Simulation summary

[BSE on r²SCAN] TmPO4 in I41/amd: linear dichroism of the O K edge = 1.25 Mb, depth of the O K edge's first peak under the conduction band by the Bethe-Salpeter equation = 0.5 eV
[r²SCAN+D4] TiOF in P4/mmm (remark: the magnetic order is undecided): largest atomic moment = 0.21 μB, magnetisation = 0.00 T, size of the spin polarisation at Fermi level = 0.00 %, lead of parallel spins over the best other order = -2 meV per magnetic atom